crystal & space group & functional & largest atomic moment [μB] & magnetisation [T] & size of the spin polarisation at Fermi level [%] & lead of parallel spins over the best other order [meV per magnetic atom] \\
\hline
MnSiTe$_3$ & #163 & r2SCAN & 4.31 & 0.32 & 93 & 74 \\
La$_{17}$PaZn$_{18}$Si$_{18}$ & #189 & r2SCAN & 0.75 & 0.00 & 0.00 & -18 \\